DFT results

* an O vacancy near the interface of monoclinic HfO2(001) on amorphous SiO2, 3.4 Å into the monoclinic HfO2 from interface 1, at a site bonded to 3 Hf: TASK (remark: one site in one model; a metastable level in HSE06; the same calculation in HSE06 missed its lab check) E<sub>t</sub> − E<sub>V</sub> (0/-1, m-HfO<sub>2</sub>) 5.48 eV, E<sub>t</sub> − E<sub>V</sub> (-1/-2, m-HfO<sub>2</sub>) 4.86 eV